{"formula": "antiperovskite Sr3PbO", "case": "chlorine incorporated on the oxygen sublattice (Cl_O), 1 of 7 replaced", "xc": "DFT-PBE", "lattice constant a [Å]": 5.275, "mean distance from the doped site to its 6 nearest neighbours [Å]": 2.872, "change in volume per atom [%]": 4.173}
{"formula": "cubic Ta3Nb", "sg": "Fm-3m", "case": "neutral tantalum vacancy (V_Ta) (next to 8 Ta), Ta-rich environment, 32 atoms per supercell", "xc": "PET-OMat-S (machine-learned potential)", "formation energy [eV]": 2.75}
{"formula": "trigonal Ge3Si2C", "sg": "P3m1", "case": "neutral carbon vacancy (V_C), supercell of 24 atoms", "xc": "DFT-PBEsol", "density of states within about 0.4 eV of the Fermi level [states/eV per atom]": 0.265}
{"formula": "(1 0 0)-oriented tetragonal LiFeP surface", "sg": "P4/nmm", "case": "3.6 Å thin film", "xc": "DFT (LDA)", "remark": "doubtful: it includes the strain energy of another functional's geometry", "surface energy [J/m²]": 1.88}